compound; symmetry; system; functional; remark; result
MgSrP3O2N5; P21/c, No. 14; F incorporated on the O sublattice (F_O), crystallographic site 4e, x/a = 0.28, y/b = 0.55, z/c = 0.45; r2SCAN with HSE06 band edges; -; free-to-bound emission linewidth at 300 K (electron capture in charge state 0) 0.83 eV
rock-salt barium oxide; Fm-3m, No. 225; Na incorporated on the Ba sublattice (Na_Ba); r2SCAN with HSE06 band edges; -; free-to-bound emission linewidth at 300 K (electron capture in charge state 0) 0.46 eV
ilmenite-type calcium stannate; -; N incorporated on the O sublattice (N_O); r2SCAN with HSE06 band edges; -; full width at half maximum of the emission band at 300 K for hole capture at charge -1 0.60 eV
Mg2NF; I41/amd, No. 141; C incorporated on the N sublattice (C_N); r2SCAN with HSE06 band edges; further charges may be stable; free-to-bound emission linewidth at 300 K (electron capture in charge state 0) 0.61 eV
double perovskite NbDySr2O6; -; W incorporated on the Nb sublattice (W_Nb); r2SCAN with HSE06 band edges; -; full width at half maximum of the emission band at 300 K for hole capture at charge 0 0.67 eV
monoclinic aluminum niobate; -; W incorporated on the Nb sublattice (W_Nb); r2SCAN with HSE06 band edges; -; full width at half maximum of the emission band at 300 K for hole capture at charge 0 0.70 eV
ferroelectric barium aluminate; -; O vacancy defect (Vac_O), Wyckoff site 6c, atomic coordinates 0.18, 0.68, 0.74; r2SCAN with HSE06 band edges; further charges may be stable; full width at half maximum of the emission band at 300 K for hole capture at charge +1 0.84 eV
stannite copper zinc germanium selenide; -; Ge-on-Zn antisite defect (Ge_Zn); DFT-HSE06; further charges may be stable; free-to-bound emission linewidth at 300 K (electron capture in charge state +1) 0.30 eV
orthorhombic antimony trisulfide; -; Cr incorporated on the Sb sublattice (Cr_Sb), Wyckoff site 4c, atomic coordinates 0.35, 0.25, 0.97; r2SCAN+rVV10 with HSE06 band edges; -; full width at half maximum of the emission band at 300 K for hole capture at charge -1 0.41 eV
GaBaF5; P212121, No. 19; S incorporated on the F sublattice (S_F), 4a (0.02, 0.86, 0.0); r2SCAN with HSE06 band edges; further charges may be stable; free-to-bound emission linewidth at 300 K (electron capture in charge state 0) 0.73 eV
WSrON2; P1, No. 1; C incorporated on the O sublattice (C_O), 1a (0.25, 0.75, 0.27); r2SCAN with HSE06 band edges; -; full width at half maximum of the emission band at 300 K for hole capture at charge -2 0.43 eV
Hf3Ba2O8; C2/m, No. 12; Nb incorporated on the Hf sublattice (Nb_Hf), 4h site at (0, 0.26, 0.5); r2SCAN with HSE06 band edges; -; full width at half maximum of the emission band at 300 K for hole capture at charge 0 0.73 eV
V3BiSr2O11; P-1, No. 2; Mn incorporated on the vanadium sublattice (Mn_V), Wyckoff position 2i (0.14, 0.11, 0.84); r2SCAN with HSE06 band edges; -; free-to-bound emission linewidth at 300 K (electron capture in charge state +1) 0.60 eV
AlIn3As4; P-43m, No. 215; Cr incorporated on the In sublattice (Cr_In); DFT-HSE06; -; free-to-bound emission linewidth at 300 K (electron capture in charge state 0) 0.26 eV
barium arsenate; R-3m, No. 166; W incorporated on the As sublattice (W_As); r2SCAN with HSE06 band edges; -; full width at half maximum of the emission band at 300 K for hole capture at charge 0 0.82 eV
barium dititanate; Pnma, No. 62; Fe incorporated on the Ti sublattice (Fe_Ti), Wyckoff site 4c, atomic coordinates 0.27, 0.25, 0.9; r2SCAN with HSE06 band edges; -; full width at half maximum of the emission band at 300 K for hole capture at charge -1 0.66 eV
wolframite-type GaTaO4; P2/c; W on Ta's site; r2SCAN with HSE06 band edges; -; full width at half maximum of the emission band at 300 K for hole capture at charge 0 0.68 eV
beta-Ga2O3; C2/m; W on Ga's site, site 4i at 0.34 0 0.19; r2SCAN with HSE06 band edges; -; free-to-bound emission linewidth at 300 K (electron capture in charge state +3) 0.68 eV
NbAl3Ca3Si2O14; P321, No. 150; W incorporated on the Nb sublattice (W_Nb); r2SCAN with HSE06 band edges; -; full width at half maximum of the emission band at 300 K for hole capture at charge 0 0.75 eV
TiHfBa2O6; P4mm, No. 99; Ti-on-Hf antisite defect (Ti_Hf); r2SCAN with HSE06 band edges; -; free-to-bound emission linewidth at 300 K (electron capture in charge state +1) 0.60 eV
strontianite (SrCO3); Pnma; S on O's site, site 4c at 0.1 0.25 0.59; r2SCAN with HSE06 band edges; further charges may be stable; free-to-bound emission linewidth at 300 K (electron capture in charge state +1) 0.69 eV
BiLaBa2O6; C2/m, No. 12; Bi-on-La antisite defect (Bi_La); r2SCAN with HSE06 band edges; further charges may be stable; free-to-bound emission linewidth at 300 K (electron capture in charge state +1) 0.49 eV
silver tantalate; R-3c, No. 167; W incorporated on the Ta sublattice (W_Ta); r2SCAN with HSE06 band edges; further charges may be stable; full width at half maximum of the emission band at 300 K for hole capture at charge 0 0.62 eV
Pt3Ca2O8; R-3m, No. 166; Cl incorporated on the O sublattice (Cl_O), Wyckoff site 6c, atomic coordinates 0, 0, 0.1; r2SCAN with HSE06 band edges; further charges may be stable; free-to-bound emission linewidth at 300 K (electron capture in charge state +1) 0.50 eV
1T-HfSe2; P-3m1; Nb on Hf's site; DFT-HSE06; -; free-to-bound emission linewidth at 300 K (electron capture in charge state +1) 0.31 eV
La2ZnPtO6; P21/c; Zr on La's site; r2SCAN with HSE06 band edges; further charges may be stable; full width at half maximum of the emission band at 300 K for hole capture at charge -1 0.60 eV
zeta-niobium pentoxide; -; Nb self-interstitial (Nb_i); r2SCAN with HSE06 band edges; further charges may be stable; full width at half maximum of the emission band at 300 K for hole capture at charge +4 0.70 eV
TaSrF7; P21/m, No. 11; W incorporated on the Ta sublattice (W_Ta); r2SCAN with HSE06 band edges; Its formation energy is below zero at every Fermi level, so either the crystal takes up this defect in bulk, or a competing phase that would limit it isn't listed; full width at half maximum of the emission band at 300 K for hole capture at charge 0 0.76 eV
indium niobate; C2/m, No. 12; O vacancy defect (Vac_O), Wyckoff position 4i (0.13, 0, 0.99); r2SCAN with HSE06 band edges; -; full width at half maximum of the emission band at 300 K for hole capture at charge 0 0.67 eV
orthorhombic perovskite calcium titanate; -; O self-interstitial (O_i); r2SCAN with HSE06 band edges; By its imaginary polar vibration the perfect crystal would distort at 0 K, and these numbers are for the undistorted form; free-to-bound emission linewidth at 300 K (electron capture in charge state +1) 0.66 eV
Ta3NaO8; Ibam, No. 72; W incorporated on the Ta sublattice (W_Ta), Wyckoff position 8j (0.24, 0.26, 0); r2SCAN with HSE06 band edges; -; full width at half maximum of the emission band at 300 K for hole capture at charge 0 0.61 eV
CuAu-ordered copper indium sulfide; P-4m2, No. 115; vanadium incorporated on the Cu sublattice; DFT-HSE06; further charges may be stable; free-to-bound emission linewidth at 300 K (electron capture in charge state +2) 0.34 eV